Computed values

Q: What does PET-OMat-S (machine-learned potential) give for MgScAg4 (F-43m)?
A: The isotropic shear modulus μ (Hill approximation) is 27.74 GPa, the E_Hill is 73.97 GPa, the C11 is 100.2 GPa, the C12 is 60.89 GPa, the C44 is 34.97 GPa and the maximum phonon frequency at Γ (simulation cell) is 247.9 1/cm.